Simulation summary

Ti3Zn2Ga (100) surface [Cmmm], t_film = 4.0 Å by r2SCAN -> mean distance to the closest neighbouring atom 2.668 angstrom, film thickness t from the outermost nuclear positions 2.027 angstrom, closest atom–atom distance 2.650 angstrom
Ba2Pd6SiP [R-3m], neutral barium vacancy defect, 30-atom simulation cell by HSE06 -> density of states N(E) averaged over approximately E_F ± 0.4 eV 0.220 states/eV per atom
ZrNi2Si3 [C2/m], antimony substitutional on silicon (5-fold site), site fraction 1/24 by HSE06 -> density of states N(E) averaged over approximately E_F ± 0.4 eV 0.248 states/eV per atom
In2Ge2O7 [Fd-3m], Sr substituting for In, 1 in 8 by LDA (remark: doubtful: it includes the strain energy of another functional's geometry) -> substitutional energy -1.59 eV
ordered ZnS0.25Se0.75 [Cm], neutral sulfur antisite on the selenium site (site 2 of 3), 32-atom supercell, referenced to the pure elements by r2SCAN -> formation enthalpy -0.28 eV
SrZnSbF [P4/nmm], neutral antimony vacancy defect, 32-atom simulation cell by HSE06 -> calculated occupied-unoccupied gap 0.000 eV
In4Ga2Te3Se3 [Cm], As substituting for Te (next to 2 Ga and 1 In), 1 in 9 by HSE06+D3(BJ) (remark: doubtful: it includes the strain energy of another functional's geometry) -> substitutional energy 1.19 eV
LiCu2Si [Fm-3m] by WC -> density of states N(E) averaged over approximately E_F ± 0.2 eV 0.223 states/eV per atom, mean carrier speed at the Fermi energy 10.73 10⁵ m/s
gadolinium vanadate, (100)-cut slab, ~7 Å thick, outermost O replaced by S by HSE06 -> ionisation energy 6.91 eV
In3Al2P2As3 [Imm2] by PBEsol (remark: without LO-TO splitting) -> highest-frequency Γ mode without LO–TO splitting 390 cm-1
HfZr2TaN4 [P3m1], neutral tantalum vacancy defect, 32-atom supercell, referenced to the pure elements by AM05 (remark: doubtful: it includes the strain energy of another functional's geometry) -> formation enthalpy 3.06 eV
SnSi7C8 [C2], neutral C vacancy (site 3 of 4), 48-atom cell by r2SCAN+D3(BJ) (remark: doubtful: the run may have ended in a false, metastable or unconverged electronic or spin state) -> total magnetization of the cell 2 μ_B, maximum atom-resolved spin moment 0.149 μ_B
Ir5RhAl6 (010) surface [Cmmm], t_film = 6.3 Å by MS0 (remark: doubtful: it includes the strain energy of another functional's geometry) -> surface energy 2.37 J/m2
CaCu2Al2 (100) surface [P4/nmm], t_film = 6.2 Å by PBEsol -> surface energy 1.23 J/m2
Sc8C3O [R-3m], tantalum substitutional on scandium (next to 3 C), site fraction 1/16 by r2SCAN+SOC (remark: doubtful: it includes the strain energy of another functional's geometry) -> substitutional energy 0.10 eV
Yb7Au3 [P63mc], yttrium substitutional on ytterbium (site 1 of 3), site fraction 1/28 by BEEF-vdW -> density of states N(E) averaged over approximately E_F ± 0.4 eV 0.636 states/eV per atom
Hf8Ni4As3P [Cm] by r2SCAN -> ρ_calc 11.85 g/cm³, mean distance to the closest neighbouring atom 2.507 angstrom, unit-cell parameter a 10.46 angstrom, b 7.262 angstrom, unit-cell parameter c 7.591 angstrom, lattice angle β of the conventional cell 111.2 °
Mn2FePdNi2 (110) surface [P4mm], t_film = 7.7 Å by r2SCAN -> mean distance to the closest neighbouring atom 2.467 angstrom, film thickness t from the outermost nuclear positions 6.292 angstrom, closest atom–atom distance 2.372 angstrom
V3Ga2N [P4132] by LDA -> density of states N(E) averaged over approximately E_F ± 0.4 eV 0.660 states/eV per atom
VMo2TaS8 [Pmm2], chromium substitutional on molybdenum (site 2 of 2), site fraction 1/4 by HSE06+D3(BJ) (remark: doubtful: the cells may be in different spin or electronic states, so their differences needn't come from the stated change) -> substitutional energy 0.81 eV
La2Mo2C3 (010) surface [C2/m], t_film = 5.1 Å by PBEsol -> calculated band-gap energy 0.00 eV
YScAl2N4 [P2/m], neutral scandium antisite on the aluminum site (site 2 of 2), 32-atom supercell, referenced to the pure elements by PET-OMat-S (machine-learned potential) -> formation enthalpy -1.01 eV
In3GaSe3S [R3m] by r2SCANh -> calculated maximum gap around the Fermi energy 1.364 eV, calculated occupied-unoccupied gap 1.364 eV
BaHfSe3 (010) surface [Cmcm], t_film = 10.7 Å by HLE16 -> electron affinity (EA) 4.65 eV